First-principles data

1. methylated a-SiO2 representing SiOCH, with surface densities of 2.8 nm⁻² for Si-CH3 and 1.4 nm⁻² for OH, H2O adsorbed on a full inhibitor layer of (dimethylamino)trimethylsilane (bound by SiMe3(NMe2) + H* → SiC3H9* + C2H7N; 0.7 per nm²), 1.45 nm² of surface per supercell: r2SCAN+rVV10 (remark: one patch of a glass that a learned potential made; the slab may have a lower form) change in the cell's dipole moment on adsorption (positive if its positive end points outward) -0.21 e Å, zero-point correction to the adsorption energy, ΔE_ZPE 0.06 eV, adsorption entropy from harmonic vibrational frequencies at 250 °C and 1 bar -113 J/(mol K)
2. clean Ru(0001), ethanol adsorbed, 1.01 nm² of surface per supercell: r2SCAN+rVV10 change in the cell's dipole moment on adsorption (positive if its positive end points outward) 0.52 e Å, ΔΦ -0.93 eV, zero-point correction to the adsorption energy, ΔE_ZPE 0.01 eV, adsorption entropy from harmonic vibrational frequencies at 250 °C and 1 bar -155 J/(mol K)
3. amorphous Si3N4 surface with 4.3 NH2 nm⁻² and 4.3 NH nm⁻², SiHCl3 adsorbed, 1.16 nm² of surface per supercell: r2SCAN+rVV10 (remark: includes a surface proton's move; one patch of a glass that a learned potential made; the slab has a lower form) change in the cell's dipole moment on adsorption (positive if its positive end points outward) -0.96 e Å, zero-point correction to the adsorption energy, ΔE_ZPE 0.08 eV, adsorption entropy from harmonic vibrational frequencies at 250 °C and 1 bar -189 J/(mol K)